Simulation summary

* K2ThTe3 [C2/m], I on Te's site: r2SCAN, against HSE06's band edges dopant donor level below the CBM 0.46 eV, deepest defect level measured from the nearest band edge 0.46 eV
* Zn3TeS2 [Cc], In on Zn's site: r2SCAN, against HSE06's band edges dopant donor level below the CBM 0.70 eV, deepest defect level measured from the nearest band edge 0.70 eV
* 4H-silicon carbide [P6_3mc, hexagonal], P incorporated on the Si sublattice: a hydrogen-like model (on r2SCAN's band mass) (remark: a hydrogen-like estimate) dopant donor level below the CBM 0.05 eV, deepest defect level measured from the nearest band edge 0.05 eV
* Fe1 P1 S1 [P2_1/c, monoclinic], Co incorporated on the Fe sublattice: r2SCAN, against HSE06's band edges dopant donor level below the CBM 0.34 eV, deepest defect level measured from the nearest band edge 0.34 eV
* Bi2O2S [Pnnm], F on O's site: a hydrogen-like model (on r2SCAN's band mass) (remark: a hydrogen-like estimate) dopant donor level below the CBM 0.00 eV, deepest defect level measured from the nearest band edge 0.00 eV